Simulation summary

crystal & space group & system & observed & functional & remark & surface energy per unit area [J m-2] \\
\hline
t-zirconia(100) & - & 7.2 Å thick & ZrO2 (tetragonal, P42/nmc): mean surface energy = 0.9 J/m² (nanostructure, surface enthalpy, nanocrystalline samples, area from XRD crystallite size, oxide melt solution calorimetry) & PET-MAD-S 1.6 (machine-learned potential) & - & 1.20 \\
rhombohedral PbSnS$_{2}$(10-10) & R-3m & 7.3 Å thick & - & MS2 & doubtful: it includes the strain energy of another functional's geometry & 0.29 \\
trigonal PdNi$_{2}$(11-20) & P-3m1 & 6.6 Å thick & - & vdW-DF-cx & doubtful: it includes the strain energy of another functional's geometry & 2.52 \\
Al5P3As2 & R3m & (11-20) surface, 5.9 Å film & - & PBE & doubtful: it includes the strain energy of another functional's geometry & 0.88 \\